First-principles data

Task: estimate the rev-vdW-DF2 result for Ru(CO)4 adsorbed on Ru(0001) precovered with 10.1 O per nm² (1.59 nm² cell) (remark: this method missed its lab check on clean surfaces; a ligand is bound by another atom than usual; an adsorbed state may be short-lived; it may split as it lands; the clean surface's cell may differ in width).
Answer: change in adsorption energy from the clean surface (positive if weaker) 1.41 eV

Q: What does rev-vdW-DF2 give for atomic O adsorbed on Mo(110) precovered with 2.3 (EtCp) per nm² (1.75 nm² cell) (remark: this method missed its lab check on clean surfaces; the clean surface's cell may differ in width)?
A: The change in adsorption energy from the clean surface (positive if weaker) is -0.02 eV.

Q: What does RPBE//rev-vdW-DF2 give for MoI₄ on Si-terminated Mo₃Si(110) with 7.4 preadsorbed CH₃ per nm² (A = 1.35 nm²) (remark: the same calculation in rev-vdW-DF2 missed its lab check on clean surfaces; it may split as it lands; the layer has a lower arrangement that the search missed; it binds differently on the clean surface)?
A: The change in adsorption energy from the clean surface (positive if weaker) is 2.28 eV.

Task: estimate the r²SCAN+rVV10//rev-vdW-DF2 result for atomic I adsorbed on Ir(111) precovered with 1.9 (Cp) per nm² (1.61 nm² cell) (remark: the same calculation in rev-vdW-DF2 missed its lab check on clean surfaces; the layer has a lower arrangement that the search missed; the clean surface's cell may differ in width).
Answer: change in adsorption energy from the clean surface (positive if weaker) 0.18 eV

Q: What does r²SCAN+rVV10//rev-vdW-DF2 give for Rh(acac)(CO)₂ on Rh(211) pre-covered with 7.9 O atoms per nm² (1.78 nm² cell, acac: acetylacetonate) (remark: the same calculation in rev-vdW-DF2 missed its lab check on clean surfaces; the surface itself rearranges; an adsorbed state may be short-lived; the slab's lower magnetic state isn't used; it binds differently on the clean surface)?
A: The change in adsorption energy from the clean surface (positive if weaker) is 2.74 eV.